DFT results

Within r2SCAN+rVV10, GaK3S3 (P2_1/c) is found to have a rms displacement at 298 K (S, a) of 0.149 Å, a rms displacement at 298 K (S, b) of 0.172 Å and a rms displacement at 298 K (S, c) of 0.135 Å.
Within DFT-r2SCAN, Al2O10Rb2Si3 (Fdd2) is found to have a rms displacement at 298 K (Rb, a) of 0.204 Å, a rms displacement at 298 K (Rb, b) of 0.166 Å, a rms displacement at 298 K (Rb, c) of 0.156 Å, a rms displacement at 298 K (Al, a) of 0.095 Å, a rms displacement at 298 K (Al, b) of 0.085 Å and a rms displacement at 298 K (Al, c) of 0.083 Å.
iron thiogallate (FeGa2S4) (I-42m) was studied in DFT-r2SCAN, where its rms displacement at 298 K (Fe, c) equals 0.089 Å, its rms displacement at 298 K (Fe, perpendicular to c) equals 0.107 Å, its rms displacement at 298 K (Ga, c) equals 0.100 Å, its rms displacement at 298 K (Ga, perpendicular to c) equals 0.091 Å, its rms displacement at 298 K (S, c) equals 0.095 Å and its rms displacement at 298 K (S, perpendicular to c) equals 0.097 Å.
Within r2SCAN+rVV10, Bi2CaS4 (Pnma) is found to have a rms displacement at 298 K (S, a) of 0.112 Å, a rms displacement at 298 K (S, b) of 0.097 Å and a rms displacement at 298 K (S, c) of 0.119 Å.
Within DFT-r2SCAN, O5Sc2Zn2 (R3m) is found to have a rms displacement at 298 K (Zn, c) of 0.076 Å, a rms displacement at 298 K (Zn, perpendicular to c) of 0.087 Å, a rms displacement at 298 K (Sc, c) of 0.088 Å, a rms displacement at 298 K (Sc, perpendicular to c) of 0.070 Å, a rms displacement at 298 K (O, c) of 0.083 Å and a rms displacement at 298 K (O, perpendicular to c) of 0.080 Å.
BaMnSe2 (P2_1/c) was studied in r2SCAN+rVV10, where its rms displacement at 298 K (Se, a) equals 0.113 Å, its rms displacement at 298 K (Se, b) equals 0.106 Å and its rms displacement at 298 K (Se, c) equals 0.127 Å.
Ag2W2O7 (P-1) was studied in DFT-r2SCAN, where its rms displacement at 298 K (O, a) equals 0.108 Å, its rms displacement at 298 K (O, b) equals 0.121 Å and its rms displacement at 298 K (O, c) equals 0.107 Å.
Within DFT-r2SCAN, BaO8SnV2 (P-3) is found to have a rms displacement at 298 K (O, c) of 0.128 Å and a rms displacement at 298 K (O, perpendicular to c) of 0.131 Å.